Calculated properties

At the LDA+U level, the (100) surface of MnAuO3 in P21/m (8.9 Å film) (remark: not the ground state) shows a magnetic moment of 0.80 μB per atom.
According to DFT-PBEsol, Cr₈Co in C2/m has a magnetic moment of 0.25 μB per atom.
At the DFT-r2SCAN level, thallium cobalt trichloride in P6₃/mmc shows a magnetic moment of 0.60 μB per atom.
At the DFT-HSE06 level, the (010) Y₂FeIrGa₄ surface in Amm2 (8.4 Å film) (remark: not the ground state) shows a magnetic moment of 0.38 μB per atom.